First-principles data

Crystal & System & Method & Remark & Long-range migration barrier from the deepest site (charge +2) [eV] \\
\hline
oxygen vacancy in amorphous InGaZnO$_{4}$ (cooling rate 270 K/ps) & 168-atom sample no. 2 & HISS & a learned potential made the glass; not checked against measurements; corrected for the glass's own relaxation & 2.03 \\